{"formula": "NaSrCo2F7", "sg": "Imma", "xc": "r2SCAN", "net magnetization [μB/atom]": 0.0}
{"formula": "CuFeCl4", "sg": "P-42c", "xc": "r2SCAN+rVV10", "net magnetization [μB/atom]": 0.0}
{"formula": "U3BN", "sg": "Cmcm", "xc": "r2SCAN+rVV10", "net magnetization [μB/atom]": 0.0}
{"formula": "Rb3CrTeF5", "sg": "C2/m", "xc": "r2SCAN+U", "net magnetization [μB/atom]": 0.0}
{"formula": "Fe3O4F", "sg": "C2", "xc": "r2SCAN+U", "net magnetization [μB/atom]": 0.0}
{"formula": "anti-La2O3-type Mg3N2", "xc": "r2SCAN", "net magnetization [μB/atom]": 0.0}
{"formula": "Hf5CuTe2", "sg": "I4/mcm", "xc": "r2SCAN+rVV10", "net magnetization [μB/atom]": 0.0}
{"formula": "LiVSiO5", "sg": "C2", "xc": "r2SCAN+U", "net magnetization [μB/atom]": 0.0}
{"formula": "MgFeSiO4", "sg": "Imm2", "xc": "PBEsol", "net magnetization [μB/atom]": 0.0}
{"formula": "KLaVO4", "sg": "P4/nmm", "xc": "r2SCAN+rVV10", "net magnetization [μB/atom]": 0.0}
{"formula": "Li2CrF4", "sg": "Immm", "xc": "r2SCAN+U", "net magnetization [μB/atom]": 0.0}
{"formula": "YCu3Al4O12", "sg": "Im-3", "xc": "r2SCAN", "net magnetization [μB/atom]": 0.0}
{"formula": "BaMn3CuAs3", "sg": "Cmmm", "xc": "r2SCAN", "net magnetization [μB/atom]": 0.0}
{"formula": "YBiTe3", "sg": "R3m", "xc": "PBE", "net magnetization [μB/atom]": 0.0}
{"formula": "LuCo3", "sg": "R-3m", "xc": "r2SCAN", "net magnetization [μB/atom]": 1.1}
{"formula": "Cs3Na2Cl5", "sg": "P-4m2", "xc": "r2SCAN+rVV10", "net magnetization [μB/atom]": 0.0}
{"formula": "C2N2S2", "sg": "Fdd2", "xc": "r2SCAN+D4", "net magnetization [μB/atom]": 0.0}
{"formula": "CNSCl", "sg": "P21", "xc": "r2SCAN+D4", "net magnetization [μB/atom]": 0.0}
{"formula": "LiBeCl3", "sg": "Cmc21", "xc": "PBE", "net magnetization [μB/atom]": 0.0}
{"formula": "U2TaC3", "sg": "R-3m", "xc": "BEEF-vdW", "net magnetization [μB/atom]": 0.0}
{"formula": "InGaS2", "sg": "R3m", "xc": "r2SCAN+rVV10", "net magnetization [μB/atom]": 0.0}
{"formula": "Ba2Sc2S5", "sg": "Ima2", "xc": "r2SCAN+rVV10", "net magnetization [μB/atom]": 0.0}
{"formula": "Li4Fe3F12", "sg": "C2", "xc": "r2SCAN+U", "net magnetization [μB/atom]": 0.3}
{"formula": "YTh2B6", "sg": "P6/mmm", "xc": "r2SCAN", "net magnetization [μB/atom]": 0.0}